Calculated properties

Task: estimate the LDA result for Co4Pt in I4/m, no. 87 (remark: doubtful: it includes the strain energy of another functional's geometry).
Answer: E_f -0.01 eV atom⁻¹

Task: estimate the r²SCAN result for Ag2Al2CaMg in P-3m1, no. 164.
Answer: E_f -0.23 eV atom⁻¹

Task: estimate the RPA@r²SCAN result for LaLiNiSi in F-43m, no. 216.
Answer: E_f -0.39 eV atom⁻¹

Q: What does PBEsol give for Nb2NiTaW4 in C2/m, no. 12?
A: The E_f is 0.05 eV atom⁻¹.

Task: estimate the PET-OMAD-S (machine-learned potential) result for Cu2S2SeSn in Cc, no. 9.
Answer: E_f -0.33 eV atom⁻¹

Q: What does MACE-MPA-0 (machine-learned potential) give for PTeYZn in R-3m, no. 166 (remark: doubtful: it includes the strain energy of another functional's geometry)?
A: The E_f is -0.89 eV atom⁻¹.

Q: What does rev-vdW-DF2 give for Hf3Se7Te3Ti2 in P3m1, no. 156?
A: The E_f is -1.10 eV atom⁻¹.

Task: estimate the BLYP result for MgZn3Se4 in P-4m2.
Answer: E_f -0.98 eV atom⁻¹

Task: estimate the PBEsol result for ZnInSbTe in R3m.
Answer: E_f -0.20 eV atom⁻¹

Task: estimate the PBEsol result for CdSiCl6 in R-3.
Answer: E_f -1.04 eV atom⁻¹

Task: estimate the r²SCAN-L result for Pt2S3Se3W in Cm, no. 8 (remark: doubtful: it includes the strain energy of another functional's geometry).
Answer: E_f -0.34 eV atom⁻¹

Task: estimate the r²SCAN result for F6FeNb in Fm-3m, no. 225 (FM) (remark: doubtful: it includes the strain energy of another functional's geometry).
Answer: E_f -2.91 eV atom⁻¹

Task: estimate the PBEsol result for Br2I4In2Ti in C2/m, no. 12.
Answer: E_f -0.89 eV atom⁻¹

Q: What does mBEEF give for InPuRh in P-62m, no. 189 (remark: not the ground state; doubtful: it includes the strain energy of another functional's geometry)?
A: The E_f is -0.63 eV atom⁻¹.

Q: What does r²SCAN give for silver orthophosphate in P-43m, no. 215?
A: The E_f is -1.23 eV atom⁻¹.
When Ag3PO4 (P-43n) is measured, the formation enthalpy is -988.31 kJ/mol.

Q: What does PBEsol give for AlRu8 in I4/mmm, no. 139?
A: The E_f is 0.32 eV atom⁻¹.